Task: estimate the PBE0-D3(BJ) result for gaseous Co(hfac)2 (hfac: hexafluoroacetylacetonato).
Answer: R(Co-O), central atom-ligand 1.933 Å, intrinsic atomic orbital charge on the central Co 1.38 e and Bader charge of the central Co atom 1.43 e

Task: estimate the PBE0-D3(BJ) result for gaseous Co(tfac)3 (tfac: trifluoroacetylacetonato).
Answer: R(Co-O), central atom-ligand 1.873 Å, intrinsic atomic orbital charge on the central Co 1.35 e and Bader charge of the central Co atom 1.58 e

Task: estimate the ωB97X-D3(BJ) result for gaseous CoOF (name: fluorooxocobalt).
Answer: Co–O separation 1.615 Å, Co–F separation 1.765 Å and F-Co-O bond angle 180 degrees